Relaxed structures from a DFT study of these cases:
- B on Si's site with added H near the interface of Si4O5N2 on Si(001)
- B on Si's site near the interface of Si4O5N2 on Si(001)

They can include metastable forms and reference structures, such as a clean host or a free molecule. Learned potentials proposed many of the starting structures, and made any amorphous part.

A periodic cell (BH6N22O54Si153, charge -1), relaxed in r2SCAN:
236
Lattice="11.5491 0 0 0 11.5491 0 -0.5436 -0.5228 28.8671" pbc="T T T"
O 10.911 7.289 0.158
O 3.304 11.323 0.335
O 0.398 11.351 0.308
Si 10.302 11.417 0.51
Si 9.3 3.839 0.571
O 5.152 6.024 0.601
Si 4.948 11.252 0.635
Si 2.193 3.558 0.659
Si 4.574 7.535 0.661
Si 5.19 3.283 0.83
Si 9.47 7.446 1.006
Si 2.274 7.585 1.028
Si 1.846 11.351 1.134
Si 9.563 1.789 1.823
O 5.563 8.074 1.839
Si 5.471 5.233 2.048
Si 1.794 5.521 2.036
Si 9.555 9.576 1.971
Si 5.487 1.46 2.144
Si 1.837 1.829 2.244
Si 9.381 5.514 2.232
Si 5.538 9.663 2.297
Si 1.819 9.421 2.391
Si 7.586 1.721 3.281
Si 11.353 1.858 3.429
Si 7.395 5.597 3.431
Si 11.401 5.555 3.444
Si 7.62 9.649 3.406
Si 3.651 5.557 3.521
Si 11.339 9.452 3.529
Si 3.698 1.724 3.644
Si 3.691 9.563 3.75
Si 7.501 7.604 4.723
Si 7.586 -0.069 4.836
Si 7.503 3.648 4.762
Si 11.355 7.496 4.831
Si 11.362 11.445 4.801
Si 3.701 3.684 4.935
Si 11.374 3.701 4.884
Si 3.7 7.511 4.89
Si 3.643 11.445 5.064
Si 9.479 -0.11 6.217
Si 5.646 3.671 6.24
Si 9.417 3.698 6.208
Si 1.736 7.533 6.206
Si 9.409 7.529 6.162
Si 5.642 7.554 6.204
Si 5.659 11.423 6.239
Si 1.745 3.682 6.259
Si 1.669 11.432 6.27
Si 9.447 9.476 7.54
Si 1.726 1.777 7.634
Si 5.628 1.762 7.616
Si 9.457 1.778 7.613
Si 1.746 5.629 7.601
Si 5.65 5.628 7.577
Si 9.422 5.638 7.585
Si 1.712 9.474 7.557
Si 5.617 9.48 7.574
Si 3.681 1.746 8.943
Si 3.698 5.638 8.94
Si 3.65 9.496 8.898
Si 7.536 9.489 8.937
Si 11.365 9.485 8.933
Si 7.529 1.743 8.982
Si 11.378 1.763 8.998
Si 7.526 5.642 8.99
Si 11.367 5.645 8.969
Si 3.662 -0.169 10.316
Si -0.167 3.693 10.317
Si 3.686 3.676 10.275
Si 7.519 3.678 10.297
Si -0.144 7.606 10.327
Si 3.663 7.598 10.285
Si 7.512 7.6 10.331
Si -0.146 -0.179 10.366
Si 7.506 -0.178 10.37
Si 9.439 3.647 11.634
Si 5.596 3.678 11.649
Si 9.468 7.624 11.648
Si 5.543 -0.212 11.728
Si 9.46 -0.157 11.703
Si 1.778 3.655 11.658
Si 1.782 7.611 11.729
Si 5.559 7.704 11.674
Si 1.797 11.327 11.76
Si 9.484 5.624 12.849
Si 5.528 5.699 12.848
Si 5.551 1.743 13.027
Si 1.773 5.594 12.969
Si 1.765 1.745 13.074
Si 9.445 1.764 13.075
Si 9.458 9.504 13.103
Si 2.017 9.463 13.255
Si 5.415 9.516 13.271
Si 7.512 5.79 14.037
Si -0.205 5.455 14.248
Si 3.702 5.7 14.326
Si 7.471 1.728 14.39
Si -0.094 9.436 14.394
Si -0.172 1.715 14.452
Si 3.68 1.736 14.47
B 3.731 9.455 14.522
Si 7.51 9.628 14.505
Si 7.315 3.875 15.277
Si -0.117 7.383 15.527
Si 7.526 7.56 15.593
Si 3.62 3.788 15.733
Si 3.742 7.671 15.716
Si 3.74 11.211 15.685
Si -0.175 -0.231 15.822
Si -0.255 3.631 15.833
Si 7.612 -0.024 16.057
Si 9.061 3.866 16.729
Si 5.603 4.481 16.789
Si 9.49 7.092 16.762
Si 1.752 6.934 16.863
Si 5.724 6.852 16.909
Si 1.81 0.117 16.974
H 1.891 1.616 17.006
Si 1.731 4.402 17.04
Si 5.542 -0.075 17.264
N 9.277 5.434 17.4
Si 9.671 -0.038 17.468
O 8.287 2.762 17.753
O 1.401 7.846 18.203
O 5.363 10.103 18.224
O 6.031 3.963 18.331
N 5.615 1.339 18.385
N 9.773 7.635 18.412
O 10.215 1.122 18.534
O 1.981 3.738 18.538
O 6.254 6.998 18.48
O 9.473 10.238 18.465
Si 6.877 2.593 18.565
Si 9.686 6.006 18.933
Si 1.838 -0.065 19.317
Si 9.381 8.936 19.415
O 11.109 5.426 19.454
N 3.549 -0.111 19.616
O 3.413 8.66 19.589
Si 4.423 9.935 19.557
Si 1.803 8.369 19.666
Si 4.527 1.316 19.762
N 1.04 1.488 19.913
Si 7.113 7.065 19.852
Si 10.864 1.324 20.021
Si 1.915 3.041 20.001
N 7.79 8.661 20.006
N 1.172 9.984 20.032
O 7.388 2.302 20.069
N 8.465 5.926 20.109
N 3.474 2.523 20.554
O 1.337 7.097 20.659
O 7.558 -0.308 20.802
Si 0.431 5.695 20.799
O 10.356 9.031 20.767
O 5.405 9.705 20.825
O 10.612 0.002 20.914
O 10.148 2.503 20.89
H 6.13 6.833 20.914
O 1.312 4.289 20.964
Si 7.011 9.739 21.061
Si 7.039 1.182 21.206
Si -0.104 10.193 21.165
N 5.359 1.155 21.321
Si 8.998 5.648 21.711
Si 3.872 1.608 22.05
N 10.736 5.871 22.02
H 2.886 0.524 22.079
Si 9.244 2.673 22.247
O 8.617 4.158 22.213
O 7.984 1.658 22.431
O 8.088 6.686 22.562
O 7.318 9.269 22.6
O 0.543 10.362 22.661
Si 7.225 7.818 23.313
O 5.636 7.432 23.371
O 3.951 2.04 23.629
O 10.154 2.45 23.559
H 1.267 4.755 23.716
Si 10.948 6.164 23.706
O 10.789 7.75 24.065
Si 1.005 10.889 24.148
H 7.065 4.39 24.332
N 0.85 5.465 24.303
O 3.223 8.095 24.339
O 2.511 -0.066 24.367
O 9.643 5.537 24.462
O 0.047 0.554 24.609
Si 4.704 7.518 24.69
Si 3.582 1.043 24.902
Si 10.482 1.671 24.931
N 7.828 7.753 24.92
N 0.874 9.487 25.123
N 7.104 4.955 25.169
Si 8.379 6.091 25.315
Si 10.9 8.757 25.338
O 4.911 0.273 25.421
O 4.596 6.032 25.377
O 9.784 9.918 25.437
Si 2.19 8.505 25.544
O 9.209 0.926 25.606
N 5.372 8.624 25.827
O 11.008 2.782 25.973
Si 1.341 5.55 25.957
Si 7.055 8.835 26.037
N 7.269 10.558 26.03
O 3.032 1.958 26.122
Si 5.729 5.148 26.169
O 1.805 7.077 26.214
Si 8.898 11.021 26.249
O 2.471 4.472 26.39
Si 5.925 -0.077 26.657
O 10.878 7.914 26.715
O 2.951 9.38 26.659
N 5.093 3.677 26.797
N 8.863 6.159 26.942
Si 3.398 3.289 27.011
N -0.002 5.255 27.002
Si 4.447 9.104 27.179
O 6.483 1.303 27.304
Si -0.399 3.614 27.344
O 6.289 6.037 27.42
Si 10.454 6.511 27.421
O 7.451 8.384 27.554
O 9.227 11.015 27.842
Si 6.073 2.757 27.934
N 5.093 10.543 27.886
Si 7.623 6.798 27.951
O 0.717 2.835 28.204
O 4.369 7.889 28.225
O 9.88 3.59 28.311
O 7.427 3.448 28.486
H 1.212 7.301 28.538
N 3.186 2.986 28.728

A periodic cell (BH6N22O54Si153, net moment 1 μB), relaxed in r2SCAN:
236
Lattice="11.5491 0 0 0 11.5491 0 -0.5436 -0.5228 28.8671" pbc="T T T"
O 10.909 7.287 0.156
O 0.395 11.35 0.315
O 3.303 11.322 0.342
Si 10.299 11.417 0.505
Si 9.298 3.84 0.567
O 5.151 6.021 0.602
Si 4.949 11.251 0.629
Si 2.192 3.555 0.653
Si 4.576 7.534 0.658
Si 5.188 3.28 0.823
Si 9.467 7.444 0.999
Si 2.274 7.584 1.023
Si 1.845 11.349 1.134
Si 9.561 1.789 1.824
O 5.56 8.071 1.843
Si 5.47 5.229 2.045
Si 1.794 5.521 2.036
Si 9.551 9.574 1.969
Si 5.487 1.459 2.143
Si 1.835 1.829 2.247
Si 9.381 5.514 2.232
Si 5.537 9.66 2.297
Si 1.817 9.416 2.392
Si 7.585 1.719 3.279
Si 11.351 1.857 3.428
Si 7.395 5.595 3.429
Si 11.401 5.552 3.441
Si 7.618 9.647 3.405
Si 3.65 5.552 3.518
Si 11.336 9.451 3.526
Si 3.698 1.721 3.641
Si 3.689 9.56 3.75
Si 7.501 7.602 4.722
Si 7.586 -0.071 4.837
Si 7.503 3.647 4.761
Si 11.356 7.494 4.83
Si 11.362 11.442 4.804
Si 3.7 3.681 4.935
Si 11.374 3.7 4.885
Si 3.7 7.506 4.89
Si 3.644 11.441 5.066
Si 9.477 -0.111 6.217
Si 5.645 3.668 6.237
Si 9.417 3.696 6.206
Si 1.737 7.531 6.203
Si 9.409 7.528 6.159
Si 5.642 7.552 6.201
Si 5.659 11.422 6.239
Si 1.746 3.678 6.257
Si 1.67 11.43 6.271
Si 9.447 9.473 7.538
Si 1.727 1.774 7.635
Si 5.627 1.762 7.616
Si 9.458 1.778 7.612
Si 1.747 5.626 7.599
Si 5.649 5.626 7.575
Si 9.423 5.636 7.582
Si 1.716 9.47 7.559
Si 5.617 9.478 7.573
Si 3.681 1.743 8.944
Si 3.698 5.636 8.936
Si 3.654 9.494 8.899
Si 7.536 9.487 8.934
Si 11.364 9.484 8.929
Si 7.529 1.741 8.979
Si 11.377 1.76 8.995
Si 7.527 5.641 8.984
Si 11.368 5.644 8.964
Si 3.664 -0.17 10.317
Si -0.165 3.692 10.311
Si 3.685 3.676 10.272
Si 7.521 3.679 10.291
Si -0.142 7.603 10.32
Si 3.664 7.593 10.284
Si 7.513 7.597 10.324
Si -0.145 -0.181 10.36
Si 7.506 -0.179 10.365
Si 9.44 3.644 11.627
Si 5.597 3.675 11.642
Si 9.469 7.624 11.64
Si 9.46 -0.158 11.694
Si 1.777 3.654 11.654
Si 1.781 7.612 11.726
Si 5.563 7.701 11.671
Si 5.546 11.335 11.727
Si 1.794 11.327 11.757
Si 9.487 5.623 12.836
Si 5.525 5.695 12.841
Si 5.55 1.745 13.021
Si 1.775 5.596 12.959
Si 1.765 1.744 13.067
Si 9.447 1.761 13.065
Si 9.459 9.503 13.092
Si 2.02 9.462 13.25
Si 5.415 9.514 13.265
Si 7.517 5.788 14.032
Si -0.204 5.455 14.244
Si 3.701 5.699 14.324
Si -0.173 1.714 14.447
Si 7.475 1.726 14.385
Si -0.098 9.438 14.391
Si 3.679 1.734 14.466
B 3.732 9.455 14.52
Si 7.513 9.628 14.499
Si 7.309 3.874 15.268
Si -0.113 7.383 15.517
Si 7.525 7.561 15.579
Si 3.618 3.786 15.725
Si 3.743 7.673 15.707
Si 3.739 11.21 15.68
Si -0.172 -0.23 15.815
Si -0.251 3.631 15.823
Si 7.611 -0.025 16.049
Si 9.059 3.866 16.725
Si 5.601 4.481 16.785
Si 9.49 7.09 16.761
Si 1.752 6.936 16.864
Si 5.728 6.853 16.906
Si 1.81 0.117 16.975
H 1.887 1.617 16.994
Si 1.732 4.401 17.04
Si 5.541 -0.074 17.265
N 9.278 5.433 17.391
Si 9.675 -0.037 17.47
O 8.283 2.762 17.74
O 1.398 7.853 18.194
O 5.361 10.101 18.213
O 6.031 3.963 18.321
N 5.613 1.34 18.376
N 9.772 7.634 18.404
O 10.214 1.125 18.528
O 1.984 3.732 18.529
O 6.261 6.997 18.47
O 9.473 10.234 18.454
Si 6.875 2.591 18.561
Si 9.685 6.006 18.931
Si 1.838 -0.065 19.32
O 11.11 5.428 19.444
Si 9.38 8.935 19.413
N 3.55 -0.112 19.606
O 3.413 8.659 19.575
Si 4.422 9.934 19.552
Si 1.802 8.37 19.663
Si 4.525 1.316 19.76
N 1.039 1.486 19.906
Si 7.113 7.065 19.852
Si 10.864 1.324 20.02
Si 1.915 3.039 20
N 7.789 8.661 20
N 1.173 9.985 20.029
O 7.391 2.299 20.06
N 8.463 5.925 20.103
N 3.473 2.521 20.549
O 1.336 7.096 20.648
O 7.557 -0.309 20.792
Si 0.43 5.695 20.795
O 10.358 9.028 20.758
O 5.405 9.703 20.816
O 10.61 -0.001 20.905
O 10.148 2.503 20.886
H 6.123 6.832 20.905
O 1.31 4.288 20.953
Si 7.011 9.74 21.059
Si 7.04 1.181 21.202
Si -0.105 10.192 21.164
N 5.36 1.155 21.314
Si 8.997 5.648 21.709
Si 3.874 1.607 22.049
N 10.735 5.871 22.013
H 2.89 0.521 22.073
Si 9.244 2.674 22.245
O 8.614 4.157 22.206
O 7.985 1.657 22.425
O 8.085 6.69 22.551
O 7.317 9.27 22.596
O 0.543 10.362 22.657
Si 7.223 7.818 23.31
O 5.634 7.433 23.367
O 3.953 2.038 23.627
O 10.155 2.451 23.556
H 1.255 4.74 23.72
Si 10.948 6.164 23.702
O 10.789 7.75 24.063
Si 1.004 10.889 24.146
H 7.062 4.387 24.33
N 0.849 5.464 24.299
O 3.222 8.097 24.337
O 2.511 -0.067 24.362
O 9.639 5.537 24.452
O 0.046 0.555 24.604
Si 4.702 7.518 24.686
Si 3.581 1.041 24.899
Si 10.482 1.671 24.928
N 7.827 7.753 24.916
N 0.872 9.488 25.121
N 7.101 4.955 25.166
Si 8.377 6.089 25.31
Si 10.9 8.757 25.336
O 4.91 0.272 25.421
O 4.593 6.033 25.374
O 9.783 9.917 25.436
Si 2.188 8.504 25.542
O 9.208 0.926 25.603
N 5.372 8.623 25.825
O 11.008 2.781 25.97
Si 1.339 5.55 25.954
Si 7.054 8.835 26.033
N 7.269 10.558 26.029
O 3.03 1.956 26.119
Si 5.726 5.149 26.165
O 1.803 7.077 26.212
Si 8.898 11.021 26.244
O 2.468 4.471 26.39
Si 5.926 -0.077 26.654
O 10.877 7.914 26.714
O 2.949 9.377 26.661
N 5.091 3.677 26.795
N 8.862 6.157 26.938
Si 3.396 3.288 27.005
N -0.004 5.254 27
Si 4.446 9.103 27.175
O 6.484 1.302 27.304
Si -0.402 3.614 27.34
O 6.286 6.035 27.419
Si 10.452 6.511 27.417
O 7.45 8.383 27.552
O 9.227 11.017 27.84
Si 6.072 2.756 27.928
Si 7.621 6.797 27.944
N 5.091 10.543 27.884
O 0.711 2.834 28.206
O 4.372 7.892 28.228
O 9.877 3.588 28.309
O 7.422 3.449 28.491
H 1.207 7.306 28.536
N 3.183 2.983 28.726

A periodic cell (BH6N22O54Si153, charge +1), relaxed in r2SCAN:
236
Lattice="11.5491 0 0 0 11.5491 0 -0.5436 -0.5228 28.8671" pbc="T T T"
O 10.909 7.288 0.157
O 0.394 11.35 0.326
O 3.304 11.325 0.354
Si 10.297 11.419 0.503
Si 2.192 3.554 0.648
Si 9.296 3.843 0.564
O 5.153 6.021 0.608
Si 4.952 11.255 0.625
Si 4.58 7.535 0.659
Si 5.188 3.28 0.818
Si 9.467 7.443 0.994
Si 2.276 7.583 1.02
Si 1.844 11.35 1.137
Si 9.559 1.791 1.828
O 5.562 8.074 1.846
Si 5.472 5.228 2.048
Si 1.795 5.522 2.04
Si 9.548 9.573 1.971
Si 5.489 1.462 2.148
Si 9.381 5.516 2.234
Si 1.833 1.833 2.254
Si 5.536 9.662 2.301
Si 1.816 9.411 2.396
Si 7.586 1.721 3.283
Si 11.349 1.861 3.43
Si 7.396 5.596 3.431
Si 11.401 5.552 3.441
Si 7.618 9.651 3.409
Si 3.65 5.55 3.519
Si 11.333 9.456 3.525
Si 3.699 1.722 3.64
Si 3.686 9.56 3.752
Si 7.501 7.605 4.725
Si 7.586 -0.068 4.843
Si 7.503 3.65 4.766
Si 11.357 7.497 4.832
Si 11.362 11.443 4.81
Si 3.698 3.682 4.94
Si 11.372 3.704 4.891
Si 3.701 7.505 4.894
Si 3.644 11.44 5.07
Si 9.476 -0.107 6.221
Si 5.644 3.671 6.239
Si 9.416 3.699 6.209
Si 1.737 7.535 6.204
Si 9.408 7.532 6.159
Si 5.641 7.555 6.203
Si 5.659 11.426 6.242
Si 1.745 3.681 6.259
Si 1.67 11.434 6.275
Si 9.448 9.476 7.539
Si 1.727 1.778 7.639
Si 5.626 1.767 7.621
Si 9.458 1.782 7.615
Si 1.745 5.629 7.6
Si 5.645 5.629 7.576
Si 9.424 5.64 7.582
Si 1.719 9.471 7.563
Si 5.617 9.482 7.576
Si 3.68 1.746 8.947
Si 3.697 5.641 8.936
Si 3.656 9.498 8.902
Si 7.536 9.491 8.934
Si 11.363 9.488 8.928
Si 7.529 1.744 8.98
Si 11.376 1.763 8.996
Si 7.526 5.646 8.981
Si 11.367 5.648 8.963
Si 3.664 -0.166 10.321
Si -0.165 3.696 10.309
Si 3.682 3.682 10.272
Si 7.519 3.684 10.288
Si -0.141 7.605 10.318
Si 3.664 7.595 10.285
Si 7.512 7.599 10.321
Si -0.143 -0.179 10.358
Si 7.507 -0.174 10.363
Si 9.44 3.646 11.624
Si 5.596 3.678 11.64
Si 9.469 7.628 11.636
Si 5.549 -0.212 11.728
Si 9.461 -0.155 11.69
Si 1.774 3.658 11.655
Si 1.78 7.616 11.726
Si 5.565 7.703 11.672
Si 1.791 11.331 11.759
Si 9.488 5.626 12.83
Si 5.52 5.695 12.838
Si 5.549 1.751 13.019
Si 1.774 5.601 12.955
Si 1.765 1.747 13.065
Si 9.448 1.762 13.059
Si 9.459 9.506 13.085
Si 2.023 9.464 13.249
Si 5.414 9.515 13.261
Si 7.518 5.789 14.031
Si -0.206 5.456 14.243
Si 3.698 5.701 14.325
Si -0.175 1.715 14.446
Si 7.477 1.726 14.384
Si -0.102 9.44 14.392
Si 3.676 1.735 14.467
B 3.732 9.456 14.521
Si 7.516 9.629 14.497
Si 7.304 3.874 15.264
Si -0.11 7.383 15.513
Si 7.524 7.562 15.572
Si 3.616 3.787 15.722
Si 3.744 7.675 15.703
Si 3.737 11.21 15.677
Si -0.169 -0.229 15.81
Si -0.248 3.633 15.819
Si 7.611 -0.026 16.043
Si 9.057 3.862 16.726
Si 5.6 4.479 16.786
Si 9.49 7.086 16.764
Si 1.752 6.937 16.868
Si 5.729 6.852 16.909
Si 1.81 0.117 16.979
H 1.883 1.617 16.984
Si 1.734 4.4 17.045
Si 5.54 -0.075 17.27
N 9.279 5.429 17.386
Si 9.678 -0.039 17.476
O 8.281 2.758 17.733
O 1.396 7.856 18.19
O 5.36 10.097 18.207
O 6.034 3.959 18.317
N 5.612 1.338 18.374
N 9.77 7.63 18.4
O 9.474 10.228 18.447
O 10.215 1.125 18.526
O 1.985 3.725 18.526
O 6.268 6.993 18.465
Si 6.875 2.587 18.562
Si 9.684 6.001 18.934
Si 1.839 -0.068 19.327
O 11.111 5.425 19.438
Si 9.38 8.932 19.413
N 3.551 -0.115 19.601
O 3.413 8.655 19.568
Si 4.423 9.929 19.551
Si 1.803 8.368 19.664
Si 4.525 1.313 19.763
N 1.039 1.482 19.904
Si 7.113 7.063 19.855
Si 10.864 1.322 20.023
Si 1.917 3.036 20.001
N 7.789 8.658 19.997
N 1.174 9.982 20.029
O 7.393 2.294 20.058
N 8.462 5.921 20.102
N 3.474 2.518 20.548
O 1.336 7.092 20.642
O 7.558 -0.312 20.787
Si 0.429 5.691 20.794
O 10.361 9.024 20.754
O 5.407 9.7 20.812
O 10.608 -0.006 20.899
O 10.149 2.502 20.885
O 1.31 4.285 20.948
H 6.117 6.83 20.901
Si 7.012 9.738 21.059
Si 7.043 1.176 21.203
Si -0.105 10.189 21.166
N 5.362 1.153 21.312
Si 8.997 5.645 21.711
N 10.735 5.869 22.011
H 2.893 0.52 22.072
Si 3.877 1.605 22.051
Si 9.246 2.672 22.247
O 8.613 4.154 22.205
O 7.988 1.653 22.424
O 8.083 6.689 22.548
O 7.319 9.268 22.594
O 0.541 10.361 22.657
Si 7.223 7.817 23.31
O 5.634 7.435 23.366
O 3.956 2.035 23.628
O 10.157 2.451 23.556
H 1.257 4.739 23.721
Si 10.949 6.162 23.702
O 10.789 7.747 24.062
Si 1.004 10.887 24.147
H 7.061 4.387 24.328
N 0.85 5.463 24.3
O 3.221 8.097 24.339
O 2.512 -0.069 24.361
O 9.639 5.534 24.451
O 0.047 0.553 24.605
Si 4.701 7.517 24.685
Si 3.581 1.038 24.899
Si 10.483 1.669 24.928
N 7.828 7.75 24.917
N 0.872 9.487 25.122
N 7.102 4.952 25.166
Si 8.378 6.086 25.308
Si 10.899 8.755 25.334
O 4.91 0.27 25.423
O 4.593 6.032 25.374
O 9.783 9.915 25.436
Si 2.188 8.504 25.543
O 9.208 0.927 25.603
N 5.372 8.622 25.826
O 11.007 2.78 25.971
Si 1.34 5.55 25.954
Si 7.056 8.833 26.033
N 7.27 10.556 26.031
O 3.029 1.953 26.12
Si 5.726 5.149 26.162
O 1.803 7.076 26.216
Si 8.898 11.021 26.241
O 2.467 4.47 26.394
Si 5.928 -0.078 26.652
O 10.876 7.913 26.714
O 2.948 9.375 26.666
N 5.091 3.676 26.795
N 8.862 6.153 26.938
Si 3.396 3.286 27
N -0.003 5.253 27.003
Si 4.446 9.103 27.173
O 6.487 1.3 27.307
Si -0.403 3.614 27.338
O 6.284 6.031 27.421
Si 10.452 6.51 27.415
O 7.45 8.381 27.553
O 9.229 11.019 27.84
Si 6.073 2.755 27.922
Si 7.619 6.794 27.939
N 5.092 10.543 27.886
O 0.708 2.832 28.209
O 4.375 7.896 28.234
O 9.879 3.588 28.314
O 7.419 3.449 28.494
H 1.206 7.304 28.535
N 3.183 2.981 28.727

A periodic cell (BH6N22O54Si153, charge -1), relaxed in HSE06:
236
Lattice="11.5491 0 0 0 11.5491 0 -0.5436 -0.5228 28.8671" pbc="T T T"
O 10.913 7.28 0.15
O 0.391 11.353 0.332
O 3.298 11.319 0.35
Si 10.299 11.417 0.529
Si 9.301 3.828 0.572
O 5.152 6.032 0.62
Si 4.94 11.25 0.639
Si 2.194 3.565 0.664
Si 4.574 7.54 0.682
Si 5.175 3.292 0.831
Si 9.477 7.443 0.998
Si 2.275 7.582 1.053
Si 1.843 11.352 1.148
Si 9.567 1.788 1.839
O 5.56 8.079 1.858
Si 9.559 9.57 1.979
Si 5.481 1.464 2.143
Si 5.467 5.236 2.06
Si 1.8 5.518 2.057
Si 9.385 5.512 2.229
Si 1.842 1.833 2.25
Si 5.536 9.667 2.308
Si 1.817 9.423 2.406
Si 7.584 1.721 3.283
Si 11.358 1.861 3.437
Si 7.399 5.595 3.434
Si 7.622 9.648 3.409
Si 3.653 5.56 3.536
Si 11.401 5.553 3.451
Si 11.338 9.451 3.54
Si 3.701 1.726 3.651
Si 3.691 9.567 3.761
Si 7.504 7.604 4.725
Si 7.588 -0.068 4.838
Si 7.505 3.647 4.765
Si 11.356 7.494 4.837
Si 11.364 11.447 4.806
Si 3.705 3.685 4.943
Si 11.376 3.702 4.892
Si 3.702 7.514 4.899
Si 3.645 11.449 5.072
Si 9.48 -0.107 6.219
Si 5.651 3.672 6.245
Si 9.418 3.698 6.212
Si 1.738 7.534 6.21
Si 9.41 7.53 6.165
Si 5.646 7.556 6.207
Si 5.663 11.425 6.241
Si 1.748 3.683 6.263
Si 1.67 11.434 6.273
Si 9.449 9.477 7.539
Si 1.728 1.778 7.635
Si 5.632 1.762 7.618
Si 9.46 1.779 7.615
Si 1.75 5.631 7.604
Si 5.654 5.63 7.579
Si 9.424 5.638 7.587
Si 1.715 9.476 7.557
Si 5.621 9.482 7.574
Si 3.684 1.747 8.942
Si 3.702 5.641 8.94
Si 3.653 9.498 8.895
Si 7.54 9.491 8.936
Si 11.367 9.488 8.931
Si 7.533 1.743 8.982
Si -0.168 1.764 8.999
Si 7.529 5.645 8.99
Si 11.37 5.647 8.968
Si 3.665 -0.168 10.313
Si -0.163 3.696 10.314
Si 3.69 3.677 10.271
Si 7.523 3.68 10.294
Si -0.14 7.609 10.323
Si 3.665 7.601 10.282
Si 7.515 7.603 10.329
Si -0.143 -0.178 10.364
Si 7.509 -0.177 10.37
Si 9.443 3.65 11.629
Si 5.599 3.679 11.642
Si 9.472 7.629 11.643
Si 5.546 -0.212 11.725
Si 9.464 -0.154 11.7
Si 1.782 3.659 11.653
Si 1.785 7.615 11.725
Si 5.56 7.708 11.669
Si 1.8 11.328 11.757
Si 9.49 5.628 12.838
Si 5.529 5.7 12.834
Si 5.554 1.745 13.019
Si 1.778 5.599 12.961
Si 1.768 1.748 13.066
Si 9.449 1.768 13.068
Si 9.461 9.507 13.099
Si 2.022 9.465 13.252
Si 5.416 9.518 13.267
Si 7.514 5.793 14.018
Si -0.2 5.461 14.238
Si 3.708 5.701 14.315
Si -0.168 1.722 14.442
Si 7.474 1.73 14.38
Si -0.091 9.439 14.388
Si 3.683 1.737 14.46
B 3.734 9.456 14.516
Si 7.512 9.631 14.498
Si 7.32 3.881 15.261
Si -0.113 7.385 15.522
Si 7.53 7.556 15.574
Si 3.624 3.791 15.717
Si 3.75 7.67 15.7
Si 3.74 11.213 15.673
Si -0.174 -0.223 15.809
Si -0.254 3.64 15.819
Si 7.61 -0.019 16.047
Si 9.061 3.872 16.717
Si 9.489 7.087 16.749
Si 5.607 4.484 16.768
Si 1.764 6.931 16.845
Si 5.732 6.852 16.895
Si 1.812 0.135 16.956
H 1.891 1.636 16.966
Si 1.736 4.405 17.021
Si 5.535 -0.066 17.255
N 9.281 5.435 17.396
Si 9.671 -0.031 17.456
O 8.28 2.761 17.727
O 1.429 7.837 18.191
O 5.357 10.117 18.215
O 6.028 3.96 18.306
N 5.607 1.348 18.368
N 9.758 7.641 18.394
O 9.471 10.24 18.442
O 10.213 1.121 18.529
Si 6.872 2.593 18.543
O 1.978 3.745 18.521
O 6.268 7.003 18.462
Si 9.682 6.018 18.926
Si 1.84 -0.053 19.3
Si 9.38 8.945 19.398
O 11.103 5.448 19.453
Si 4.422 9.951 19.549
N 3.547 -0.099 19.602
O 3.42 8.673 19.586
Si 4.523 1.327 19.747
Si 1.814 8.374 19.652
Si 7.119 7.081 19.839
N 1.04 1.497 19.893
Si 10.868 1.323 20.012
O 7.387 2.297 20.043
Si 1.912 3.051 19.984
N 7.793 8.676 19.997
N 1.181 9.99 20.01
N 8.466 5.944 20.107
N 3.467 2.529 20.54
O 1.341 7.109 20.648
O 10.367 9.039 20.738
O 7.555 -0.301 20.816
Si 0.432 5.711 20.791
O 5.406 9.72 20.813
O 10.63 0.001 20.901
O 10.151 2.488 20.896
O 1.31 4.303 20.943
H 6.129 6.854 20.898
Si 7.009 9.746 21.058
Si -0.091 10.192 21.147
Si 7.033 1.193 21.191
N 5.355 1.171 21.299
Si 9.002 5.66 21.706
Si 3.869 1.612 22.034
N 10.74 5.891 22.015
H 2.888 0.525 22.064
Si 9.243 2.674 22.245
O 8.638 4.165 22.198
O 7.966 1.681 22.416
O 8.078 6.684 22.559
O 7.306 9.262 22.591
O 0.554 10.354 22.644
Si 7.213 7.815 23.307
O 5.626 7.433 23.371
O 3.956 2.032 23.615
O 10.13 2.436 23.569
H 1.284 4.791 23.695
Si 10.943 6.173 23.703
O 10.782 7.754 24.074
Si 1.004 10.884 24.133
H 7.065 4.389 24.337
N 0.838 5.465 24.301
O 3.224 8.085 24.346
O 2.501 -0.053 24.355
O 9.634 5.547 24.449
O 0.032 0.538 24.589
Si 4.705 7.514 24.696
Si 3.583 1.044 24.89
Si 10.476 1.655 24.933
N 7.813 7.755 24.915
N 0.877 9.484 25.113
N 7.107 4.956 25.171
Si 8.375 6.099 25.307
Si 10.904 8.755 25.347
O 4.901 0.262 25.418
O 4.607 6.031 25.381
Si 2.188 8.494 25.544
O 9.781 9.904 25.47
O 9.213 0.909 25.621
N 5.365 8.621 25.836
O 11.014 2.756 25.978
Si 1.334 5.542 25.952
Si 7.047 8.834 26.038
N 7.263 10.556 26.043
O 3.046 1.966 26.109
Si 5.737 5.149 26.174
O 1.801 7.066 26.211
Si 8.894 11.011 26.271
O 2.466 4.468 26.381
Si 5.91 -0.083 26.658
O 10.898 7.905 26.717
O 2.945 9.361 26.665
N 5.095 3.682 26.803
N 8.868 6.17 26.93
Si 3.399 3.294 27.006
N -0.01 5.241 26.992
Si 4.439 9.097 27.189
O 6.454 1.299 27.305
Si -0.408 3.602 27.342
O 6.301 6.03 27.426
Si 10.457 6.506 27.415
O 7.448 8.38 27.55
Si 6.061 2.753 27.941
Si 7.632 6.799 27.943
N 5.08 10.539 27.889
O 9.218 11.012 27.864
O 0.702 2.845 28.226
O 4.365 7.895 28.248
O 9.861 3.575 28.293
O 7.416 3.419 28.51
H 1.216 7.28 28.559
N 3.178 2.995 28.722
